DFT results

compound & symmetry & system & functional & E_vac − E_CBM [eV] \\
\hline
SnSiGe2 & Pmn21 & (100) surface, 6.2 Å film, hydrogen-capped & DFT-PBEsol & 3.37 \\
Ga2AlAsSb2 & P3m1 & (11-20) surface, 8.5 Å film & DFT (r2SCAN) & 3.96 \\
(11-20)-oriented Mg2Cl3Br surface & P-6m2, hexagonal & t_film = 8.6 Å & PBE+D3(BJ) & 3.48 \\
Sn3Se3S2O & - & isolated sheet & r²SCAN+D3(BJ) & 4.93 \\